Computed values

short-circuited Ta(110)/wurtzite Ga₀.₆₇Sc₀.₃₃N(0001)/Ta(110) capacitor, 8 cation planes thick, ordered alloy with zigzag chains of the rarer cation, bcc Ta strained to fit the film, single domain, at the interface that the polarization points away from by r2SCAN+rVV10 (remark: not checked against measurements; the electrode is strained by up to 6.4%; an interface reacted) -> height of the first electrode layer above the film's outermost cations 2.29 Å, rumpling of the electrode's first atomic plane 0.30 Å, Bader charge per unit area of the electrode half nearer the interface 11.73 e/nm², mean N Bader charge (outermost N sites of the film) -1.70 e, maximum N–cation rumpling at the film's termination (positive for N outward) 3.34 Å
a shorted capacitor of tetragonal (P42/nmc) ZrO2 (100) between N-ended TiN(111) electrodes, 8 cation planes thick, clamped to the polar phase's lattice, pseudocubic indices, fourfold axis in the plane along the polar phase's long axis, rock-salt TiN strained to fit the film, abrupt single-domain model, at the wider of its two interfaces by r2SCAN+rVV10 (remark: not checked against measurements; an electrode reconstructed; the film reconstructed here) -> height of the first electrode layer above the film's outermost cations 3.20 Å, rumpling of the electrode's first atomic plane 0.27 Å, Bader charge per unit area of the electrode half nearer the interface 0.12 e/nm², mean O Bader charge (outermost O sites of the film) -1.28 e, maximum O–cation rumpling at the film's termination (positive for O outward) 0.77 Å
short-circuited Rh(111)/wurtzite Al₀.₈₆B₀.₁₄N(0001)/Rh(111) capacitor, 8 cation monolayers (ML), ordered zigzag-chain arrangement of the rarer cation, fcc Rh lattice-matched to the film by strain, ideal abrupt interfaces, one domain, at the tail-of-P interface by r2SCAN+rVV10 (remark: not checked against measurements) -> height of the first electrode layer above the film's outermost cations 2.56 Å, rumpling of the electrode's first atomic plane 0.24 Å, Bader charge per unit area of the electrode half nearer the interface 2.01 e/nm², mean N Bader charge (outermost N sites of the film) -2.01 e, maximum N–cation rumpling at the film's termination (positive for N outward) 0.56 Å
shorted FeCAP made of (111)-oriented Pca21 Hf₀.₅Zr₀.₅O₂ and Ru(0001) electrodes, 6 cation planes thick, ordered alloy, hcp Ru strained to fit the film, abrupt single-domain model, polarization counted from cubic fluorite, with V in place of all the outermost cations and 1/2 O added for each outermost cation at its top interface, polarized toward the top interface, at the interface that the polarization points toward by r2SCAN+rVV10 (remark: not checked against measurements; the film became distorted at an interface; the film reconstructed here) -> height of the first electrode layer above the film's outermost cations 2.96 Å, rumpling of the electrode's first atomic plane 0.09 Å, Bader charge per unit area of the electrode half nearer the interface 2.79 e/nm², mean O Bader charge (outermost O sites of the film) -1.02 e, maximum O–cation rumpling at the film's termination (positive for O outward) 1.16 Å
a shorted capacitor of wurtzite Al0.67Sc0.33N (0001) between Ru(0001) electrodes, 8 cation planes thick, ordered alloy with zigzag chains of the rarer cation, hcp Ru strained to fit the film, abrupt single-domain model, with 1/3 N added for each outermost cation at its top interface, polarized toward the top interface, at the interface that the polarization points away from by r2SCAN+rVV10 (remark: not checked against measurements) -> height of the first electrode layer above the film's outermost cations 2.56 Å, rumpling of the electrode's first atomic plane 0.23 Å, Bader charge per unit area of the electrode half nearer the interface 2.07 e/nm², mean N Bader charge (outermost N sites of the film) -1.92 e, maximum N–cation rumpling at the film's termination (positive for N outward) 0.83 Å
shorted FeCAP made of (001)-oriented Pca21 Hf₀.₅Zr₀.₅O₂ and Mo(110) electrodes, 8 cation planes thick, ordered alloy, bcc Mo strained to fit the film, abrupt single-domain model, polarization counted from cubic fluorite, with Mg in place of all the outermost cations and 1 O removed for each outermost cation at its top interface, polarized toward the top interface, at the interface that the polarization points away from by r2SCAN+rVV10 (remark: not checked against measurements; the film became distorted at an interface) -> height of the first electrode layer above the film's outermost cations 2.81 Å, rumpling of the electrode's first atomic plane 0.27 Å, Bader charge per unit area of the electrode half nearer the interface 3.26 e/nm², mean O Bader charge (outermost O sites of the film) -1.24 e, maximum O–cation rumpling at the film's termination (positive for O outward) 1.49 Å
shorted MIM capacitor with a monoclinic (P21/c) ZrO₂(001) dielectric and Rh(110) electrodes, 8 cation planes thick, clamped to the polar phase's lattice, twofold axis a along the polar phase's long axis, fcc Rh strained to fit the film, abrupt single-domain model, at the wider of its two interfaces by r2SCAN+rVV10 (remark: not checked against measurements) -> height of the first electrode layer above the film's outermost cations 2.60 Å, rumpling of the electrode's first atomic plane 0.19 Å, Bader charge per unit area of the electrode half nearer the interface 0.07 e/nm², mean O Bader charge (outermost O sites of the film) -1.20 e, maximum O–cation rumpling at the film's termination (positive for O outward) 1.18 Å
tetragonal P4mm PbTiO₃(001) slab between two Ni-terminated NiAl(001) contacts held at the same potential, 16 cation planes thick, ending in TiO2 below and PbO above, CsCl-type NiAl strained to fit the film, abrupt single-domain model, polarized away from the top interface, at the interface that the polarization points away from by r2SCAN+rVV10 (remark: not checked against measurements) -> height of the first electrode layer above the film's outermost cations 2.38 Å, rumpling of the electrode's first atomic plane 0.26 Å, Bader charge per unit area of the electrode half nearer the interface 1.60 e/nm², mean O Bader charge (outermost O sites of the film) -1.21 e, maximum O–cation rumpling at the film's termination (positive for O outward) 0.37 Å
P4mm PbTiO₃(001) slab between two RuO₂-terminated SrRuO₃(001) electrodes held at the same potential, 17 cation planes thick, ending in PbO, cubic perovskite SrRuO3 strained to fit the film, abrupt single-domain model, with La in place of all the outermost cations at its top interface, polarized away from the top interface, at the interface that the polarization points away from by r2SCAN+rVV10 (remark: not checked against measurements) -> height of the first electrode layer above the film's outermost cations 1.99 Å, rumpling of the electrode's first atomic plane 0.10 Å, Bader charge per unit area of the electrode half nearer the interface -2.71 e/nm², mean O Bader charge (outermost O sites of the film) -1.23 e, maximum O–cation rumpling at the film's termination (positive for O outward) 0.07 Å
MFM capacitor of tetragonal (P4mm) BaTiO₃ (001) with its VN(001) top and bottom electrodes shorted, 16 cation planes thick, ending in TiO2 below and BaO above, rock-salt VN strained to fit the film, abrupt single-domain model, polarized toward the top interface, at the interface that the polarization points toward by r2SCAN+rVV10 (remark: not checked against measurements) -> height of the first electrode layer above the film's outermost cations 2.98 Å, rumpling of the electrode's first atomic plane 0.43 Å, Bader charge per unit area of the electrode half nearer the interface -0.30 e/nm², mean O Bader charge (outermost O sites of the film) -1.24 e, maximum O–cation rumpling at the film's termination (positive for O outward) -0.13 Å
MFM capacitor at 0 V (ferroelectric: tetragonal P4mm KNbO₃ (001), both electrodes: Ag (001)), 17 cation planes thick, ending in NbO2, fcc Ag strained to fit the film, started as one domain, polarity named as it started, at the interface that the polarization points away from by r2SCAN+rVV10 (remark: not checked against measurements; the film split into two opposed domains, so its polarization and field are only means) -> height of the first electrode layer above the film's outermost cations 2.72 Å, rumpling of the electrode's first atomic plane 0.00 Å, Bader charge per unit area of the electrode half nearer the interface 0.64 e/nm², mean O Bader charge (outermost O sites of the film) -1.22 e, maximum O–cation rumpling at the film's termination (positive for O outward) 0.24 Å
MFM capacitor at 0 V (ferroelectric: tetragonal P4mm PbZr₀.₅Ti₀.₅O₃ (001), both electrodes: Au (001)), 17 cation planes thick, ending in (Zr,Ti)O2, ordered alloy, fcc Au strained to fit the film, abrupt single-domain model, at the interface that the polarization points toward by r2SCAN+rVV10 (remark: not checked against measurements) -> height of the first electrode layer above the film's outermost cations 2.39 Å, rumpling of the electrode's first atomic plane 0.00 Å, Bader charge per unit area of the electrode half nearer the interface -2.42 e/nm², mean O Bader charge (outermost O sites of the film) -1.24 e, maximum O–cation rumpling at the film's termination (positive for O outward) -0.41 Å
shorted FeCAP made of (111)-oriented Pca21 HfO₂ and Ru(0001) electrodes, 6 cation planes thick, hcp Ru strained to fit the film, abrupt single-domain model, polarization counted from cubic fluorite, with 1/2 O added for each outermost cation at its top interface, polarized toward the top interface, at the interface that the polarization points toward by r2SCAN+rVV10 (remark: not checked against measurements) -> height of the first electrode layer above the film's outermost cations 3.07 Å, rumpling of the electrode's first atomic plane 0.16 Å, Bader charge per unit area of the electrode half nearer the interface 3.04 e/nm², mean O Bader charge (outermost O sites of the film) -1.22 e, maximum O–cation rumpling at the film's termination (positive for O outward) 1.54 Å
MFM capacitor at 0 V (ferroelectric: tetragonal P4mm KNbO₃ (001), both electrodes: Au (001)), 16 cation planes thick, ending in NbO2 below and KO above, fcc Au strained to fit the film, abrupt single-domain model, polarized toward the top interface, at the interface that the polarization points away from by r2SCAN+rVV10 (remark: not checked against measurements) -> height of the first electrode layer above the film's outermost cations 2.96 Å, rumpling of the electrode's first atomic plane 0.11 Å, Bader charge per unit area of the electrode half nearer the interface -0.08 e/nm², mean O Bader charge (outermost O sites of the film) -1.21 e, maximum O–cation rumpling at the film's termination (positive for O outward) 0.21 Å
shorted capacitor of monoclinic (P21/c) ZrO2 (001) between RuAl(110) electrodes, 8 cation planes thick, clamped to the polar phase's lattice, twofold axis a along the polar phase's long axis, CsCl-type RuAl strained to fit the film, abrupt single-domain model, at the wider of its two interfaces by r2SCAN+rVV10 (remark: not checked against measurements) -> height of the first electrode layer above the film's outermost cations 2.64 Å, rumpling of the electrode's first atomic plane 0.41 Å, Bader charge per unit area of the electrode half nearer the interface 1.78 e/nm², mean O Bader charge (outermost O sites of the film) -1.37 e, maximum O–cation rumpling at the film's termination (positive for O outward) 1.30 Å
a shorted capacitor of polar (Pca21) Hf0.5Zr0.5O2 (001) between Si-ended CoSi2(001) electrodes, 8 cation planes thick, ordered alloy, fluorite-type CoSi2 strained to fit the film, abrupt single-domain model, polarization counted from cubic fluorite, with 1/2 H added for each outermost cation at its top interface, polarized toward the top interface, at the interface that the polarization points toward by r2SCAN+rVV10 (remark: not checked against measurements; the electrode is strained by up to 5.1%) -> height of the first electrode layer above the film's outermost cations 2.44 Å, rumpling of the electrode's first atomic plane 0.26 Å, Bader charge per unit area of the electrode half nearer the interface 4.30 e/nm², mean H Bader charge (outermost H sites of the film) -0.73 e, mean O Bader charge (outermost O sites of the film) -1.49 e, maximum H–cation rumpling at the film's termination (positive for H outward) 1.01 Å
ferroelectric Pca2_1 Hf₀.₅Zr₀.₅O₂(001) film sandwiched between Ti-terminated TiN(111) electrodes under short-circuit conditions, 8 cation planes thick, ordered alloy, rock-salt TiN strained to fit the film, abrupt single-domain model, polarization counted from cubic fluorite, with Nb in place of the metal of the electrode's first plane at its top interface, polarized toward the top interface, at the interface that the polarization points toward by r2SCAN+rVV10 (remark: not checked against measurements) -> height of the first electrode layer above the film's outermost cations 2.60 Å, rumpling of the electrode's first atomic plane 0.28 Å, Bader charge per unit area of the electrode half nearer the interface 1.58 e/nm², mean O Bader charge (outermost O sites of the film) -1.32 e, maximum O–cation rumpling at the film's termination (positive for O outward) 0.92 Å